Simulation summary

Within HSE06, the In_Ga-Cd_Ga associate in wurtzite gallium nitride (charge +1, spin 1, about C1 symmetry, nucleus: Cd with 4 N at 2.11 to 2.20 Å, part of the defect, 2.19 Å from the atom with the most spin) (remark: the isotropic part lacks core polarization) is found to have an A_iso(¹¹¹Cd) of 458 MHz and a ¹¹¹Cd dipolar hyperfine constant A_dip (A∥ = A_iso + 2A_dip) of 21.2 MHz.